Computed values

Calculations on a Ga atom (bonded to 4 O; 3.13 Å from the defect) at an O vacancy holding one H (charge -1; as H on metal; the missing O was bonded to 2 In and 1 Zn; nearest metals Zn at 1.4 Å, Ga at 1.5 Å, In at 2.4 Å, Zn at 2.9 Å and Zn at 3.5 Å) in InGaZnO4 quenched into the amorphous state at 3 K ps⁻¹ with HSE06 on r²SCAN geometries (remark: such values missed their lab check; a learned potential made the glass; metals trap two of the electrons, and in HSE06 such forms are almost never as stable as charge +1) yield a ⁷¹Ga C_Q of -13.3 MHz.
Calculations on a Ga atom (neighbours O at 1.89, 1.91 and 2.02 Å; H at 1.79 Å; nearest metal In at 2.79 Å; 1.54 Å from the defect) at an O vacancy holding one H (charge -1; as H on metal; the missing O was bonded to 2 In and 1 Ga; nearest metals Ga at 1.5 Å, In at 2.0 Å, In at 2.4 Å, Ga at 3.0 Å and Ga at 3.4 Å) in non-crystalline In-Ga oxide of metal composition In:Ga = 1:2 with HSE06 on r²SCAN geometries (remark: such values missed their lab check; a learned potential made the glass; metals trap two of the electrons, and in HSE06 such forms are almost never as stable as charge +1) yield a ⁷¹Ga C_Q of 14.3 MHz and an asymmetry η_Q of the quadrupole coupling tensor of 0.53.
Calculations on a Ga atom (bonded to 5 O; 3.29 Å from the defect) at interstitial H (charge +1; as a hydroxyl; nearest metals Ga at 2.4 Å, In at 2.6 Å, Ga at 2.9 Å, In at 3.0 Å and In at 3.2 Å) in non-crystalline In-Ga oxide of metal composition In:Ga = 1:1 with r2SCAN (remark: such values missed their lab check; a learned potential made the glass) yield a ⁷¹Ga C_Q of -19.7 MHz and an asymmetry η_Q of the quadrupole coupling tensor of 0.63.
Calculations on a Ga atom (bonded to 5 O; 3.84 Å from the defect) at interstitial H (charge -1; as a hydroxyl; nearest metals Zn at 2.2 Å, Ga at 2.3 Å, Zn at 2.5 Å, Zn at 2.6 Å and Zn at 2.7 Å) in amorphous Ga-Zn oxide (Ga:Zn = 1:5) with HSE06 on r²SCAN geometries (remark: such values missed their lab check; a learned potential made the glass; metals trap two of the electrons, and in HSE06 such forms are almost never as stable as charge +1; includes a lasting rearrangement of the glass) yield a ⁷¹Ga C_Q of 5.6 MHz.
Calculations on a Ga atom (bonded to 4 O; 3.99 Å from the defect) at an O vacancy holding two H (charge +2; as one H on metal and a hydroxyl; the missing O was bonded to 3 In; nearest metals In at 2.0 Å, In at 2.2 Å, In at 2.2 Å, Ga at 3.0 Å and Zn at 3.1 Å) in amorphous In-Ga-Zn-O (In:Ga:Zn = 4:2:3) with r2SCAN (remark: such values missed their lab check; a learned potential made the glass) yield a ⁷¹Ga C_Q of 24.4 MHz and an asymmetry η_Q of the quadrupole coupling tensor of 0.29.
With HSE06 on r²SCAN geometries, we obtain for a Ga atom (bonded to 5 O; to 4 O without the defect; 2.76 Å from the defect) at interstitial H (charge -1; as a hydroxyl; nearest metals Ga at 2.6 Å, Ga at 2.6 Å, Ga at 2.8 Å, Ga at 2.8 Å and Ga at 2.9 Å) in amorphous Ga2O3 (remark: such values missed their lab check; a learned potential made the glass; metals trap two of the electrons, and in HSE06 such forms are almost never as stable as charge +1; the sign means little, as η is near 1) a ⁷¹Ga C_Q of 19.1 MHz.
With r2SCAN, we obtain for a Ga atom (bonded to 4 O; 3.25 Å from the defect) (the higher in coupling of 2 such) at interstitial H (charge -1; as a hydroxyl; nearest metals Zn at 2.2 Å, In at 2.5 Å, In at 2.7 Å, Ga at 3.3 Å and Ga at 3.3 Å) in amorphous In-Ga-Zn oxide (In:Ga:Zn = 3:1:2) (remark: such values missed their lab check; a learned potential made the glass; the structure isn't a minimum in HSE06; it may ionize in a larger cell; metals trap two of the electrons, and in HSE06 such forms are almost never as stable as charge +1; includes a lasting rearrangement of the glass; the sign means little, as η is near 1) a ⁷¹Ga C_Q of -15.7 MHz and an asymmetry η_Q of the quadrupole coupling tensor of 0.97.
With HSE06 on r²SCAN geometries, we obtain for a Ga atom (bonded to 5 O at 1.85 to 2.11 Å) in amorphous In-Ga-Zn-O (In:Ga:Zn = 2:2:1) (defect-free, melt-quenched sample 4) (remark: such values missed their lab check; a learned potential made the glass) a ⁷¹Ga C_Q of -15.1 MHz.
Calculations on a Ga atom (bonded to 4 O at 1.83 to 1.97 Å) in amorphous In-Ga oxide (In:Ga = 1:5) (defect-free, quenched sample 2) with LAK on r²SCAN geometries (remark: such values missed their lab check; a learned potential made the glass) yield a ⁷¹Ga C_Q of 18.5 MHz.
With LAK on r²SCAN geometries, we obtain for a Ga atom (bonded to 4 O; 3.20 Å from the defect) at an O vacancy (charge +2; the missing O was bonded to 3 Ga and 1 Zn; nearest metals Ga at 2.1 Å, Ga at 2.3 Å, Ga at 2.8 Å, Zn at 2.9 Å and Ga at 3.1 Å) in amorphous Ga-Zn oxide (Ga:Zn = 5:1) (remark: such values missed their lab check; a learned potential made the glass; includes a lasting rearrangement of the glass) a ⁷¹Ga C_Q of -11.4 MHz.
With r²SCAN with semicore states, we obtain for a Ga atom (bonded to 5 O at 1.90 to 2.04 Å) in amorphous In-Ga-Zn-O (In:Ga:Zn = 1:1:2) (defect-free, melt-quenched sample 4) (remark: such values missed their lab check; a learned potential made the glass) a ⁷¹Ga C_Q of -12.5 MHz.
With HSE06 on r²SCAN geometries, we obtain for a Ga atom (bonded to 4 O at 1.83 to 1.89 Å) (the 2nd highest in coupling of 3 such) in amorphous In-Ga-Zn-O (In:Ga:Zn = 2:1:1) (defect-free, melt-quenched sample 6) (remark: such values missed their lab check; a learned potential made the glass) a ⁷¹Ga C_Q of 16.1 MHz.
Calculations on a Ga atom (bonded to 4 O; 3.72 Å from the defect) at an O vacancy holding one H (charge -1; as H on metal; the missing O was bonded to 2 In and 1 Ga; nearest metals Ga at 1.8 Å, In at 1.8 Å, In at 2.0 Å, Ga at 3.2 Å and Ga at 3.2 Å) in amorphous In-Ga-Zn-O (In:Ga:Zn = 1:3:2) with r2SCAN (remark: such values missed their lab check; a learned potential made the glass; it may ionize in a larger cell; metals trap two of the electrons, and in HSE06 such forms are almost never as stable as charge +1) yield a ⁷¹Ga C_Q of -14.1 MHz and an asymmetry η_Q of the quadrupole coupling tensor of 0.67.
With HSE06 on r²SCAN geometries, we obtain for a Ga atom (bonded to 4 O at 1.85 to 1.89 Å) in amorphous In-Ga-Zn oxide (In:Ga:Zn = 1:2:1) (defect-free, quenched sample 2) (remark: such values missed their lab check; a learned potential made the glass) a ⁷¹Ga C_Q of 14.7 MHz.
With LAK on r²SCAN geometries, we obtain for a Ga atom (bonded to 5 O; 3.35 Å from the defect) at an O vacancy (charge +2; the missing O was bonded to 1 In and 2 Ga; nearest metals Ga at 1.7 Å, Ga at 2.1 Å, In at 2.8 Å, Zn at 3.0 Å and Ga at 3.4 Å) in amorphous In-Ga-Zn-O (In:Ga:Zn = 1:4:1) (remark: such values missed their lab check; a learned potential made the glass) a ⁷¹Ga C_Q of -9.4 MHz.